DFT results

monoclinic Si₂GeN₄ in P2₁/m, +1% [100] uniaxial strain
functional: DFT (LDA)
mean atomic volume: 11 Å³/atom

cubic AuBi₂ intermetallic in Fm3̄m
functional: SevenNet-0 (machine-learned potential)
mean atomic volume: 29 Å³/atom